Computed values

* Mo4NbTa2 in Fmm2: RPBE (remark: doubtful: it includes the strain energy of another functional's geometry) ΔHf -0.06 eV atom⁻¹
* MoNb2O10W in P-4m2: GGA-PBEsol ΔHf -2.34 eV atom⁻¹
* Cu2InScO4 in P-3m1: r²SCAN+D3(BJ) ΔHf -1.96 eV atom⁻¹
* CoNiSi4 in R-3m: PET-OMat-S (machine-learned potential) ΔHf -0.43 eV atom⁻¹
* diantimony trioxide in Pccn: MACE-MPA-0+D3(BJ) (machine-learned potential) ΔHf -1.54 eV atom⁻¹ [experimental value: formation enthalpy = -708.6 kJ/mol, or -1.469 eV/atom (valentinite, 298.15 K)]
* As4Ge3 in P-43m: GGA-PBE ΔHf 0.00 eV atom⁻¹
* HfTiS4 in P2/m: r²SCAN (remark: doubtful: it includes the strain energy of another functional's geometry) ΔHf -1.65 eV atom⁻¹
* HfSnS2Se2 in P2/m, sheet, 1 layer: rev-vdW-DF2 ΔHf -0.86 eV atom⁻¹
* AuCu3Sn4 in P-3m1: SevenNet-l3i5 (machine-learned potential) ΔHf -0.06 eV atom⁻¹
* Ga3InSb4 in Amm2: RPBE (remark: doubtful: it includes the strain energy of another functional's geometry) ΔHf -0.16 eV atom⁻¹
* MgCd2ZnTe4 in I-4: LDA ΔHf -0.48 eV atom⁻¹
* HfSSe in R3m: PBE+D3(BJ) ΔHf -1.33 eV atom⁻¹
* HgINa2S in P4/mmm: GGA-PBE ΔHf -0.83 eV atom⁻¹
* AsBa2BiZn in Ima2: PBE+D3 (remark: doubtful: it includes the strain energy of another functional's geometry) ΔHf -0.82 eV atom⁻¹
* C4Si3W in P3m1: WC (remark: doubtful: it includes the strain energy of another functional's geometry) ΔHf 0.01 eV atom⁻¹
* indium(II) telluride in R3m, two-dimensional crystal, 1-layer-thick film: RPBE+D3 ΔHf -0.33 eV atom⁻¹